Calculations on H_i in a-In-W-Zn-O (In:W:Zn = 3:1:2) (mean over samples, Fermi level at the conduction band minimum, against ½H$_{2}$) with HSE (remark: a learned potential made the glass; not checked against measurements; single trapped electrons weren't searched, and may be lower in hybrids) yield a formation energy at the most stable site in charge state +1 of -0.67 eV and a formation energy at the energetically preferred site for net charge -1, taking only the hydride form for the -1 state of 0.04 eV. Calculations on interstitial H in amorphous In-Ti oxide (In:Ti = 5:1) (155-atom sample no. 4, Fermi level at the conduction band minimum, against ½H2) with HSE06 (relaxed in HSE06) (remark: a learned potential made the glass; not checked against measurements) yield a formation energy at the most stable site in charge state +1 of -0.72 eV and a formation energy at the energetically preferred site for net charge -1, taking only the hydride form for the -1 state of 0.53 eV. With HSE, we obtain for low-density amorphous InGaZnO$_{4}$ (mass density 5.24 g/cm³) containing an H_i defect (model 6 (168 atoms/cell), Fermi level at E$_{C}$, reservoir ½H$_{2}$) (remark: a learned potential made the glass; not checked against measurements; includes a lasting rearrangement of the glass) a formation energy of a hydroxyl with two nearby trapped electrons at the most stable site in charge state -1 of -0.27 eV.